Simulation summary

Pt₂GeSn (space group Fdd2) by r²SCAN+SOC (remark: doubtful: it includes the strain energy of another functional's geometry) -> energy relative to the Pmmn order 11.69 meV/atom
TeSeO₄ (space group C2) by HSE06+D3(BJ) (remark: doubtful: it includes the strain energy of another functional's geometry) -> energy relative to the Pmmn order -5.513 meV/atom
NbMoS₄ (space group Amm2) by DFT-LDA (remark: doubtful: it includes the strain energy of another functional's geometry) -> energy relative to the Pmmn order 4.175 meV/atom
Au2SnBi (space group Cm) by r2SCAN meta-GGA -> energy relative to the Pmmn order 7.545 meV/atom